Computed values

We ran r2SCAN on HSE06 geometries on the complex formed by interstitial H and Ge substituting for Al in aluminium nitride (charge -1, spin 1/2, about Cs symmetry, nucleus: Al with 4 N at 1.87 to 1.90 Å, 6.23 Å from the atom with the most spin, mean of 2 alike) (remark: this charge is never the stable one; rough, as it's sensitive to the k-mesh; the isotropic part lacks core polarization) and found that its isotropic hyperfine parameter a for ²⁷Al is 8.37 MHz and its axial part b of the aluminum-27 hyperfine interaction (A∥ = A_iso + 2b) is 0.14 MHz.
When the complex formed by Zn substituting for Al and Y substituting for Al in alpha-aluminum(III) oxide (charge 0, spin 1/2, about C1 symmetry, nucleus: Al with 6 O at 1.85 to 1.96 Å, 1.92 Å from the atom with the most spin) is calculated with DD-PBE0 on HSE06 geometries (remark: the isotropic part lacks core polarization), the isotropic hyperfine parameter a for ²⁷Al is -17.2 MHz and the axial part b of the aluminum-27 hyperfine interaction (A∥ = A_iso + 2b) is 1.41 MHz.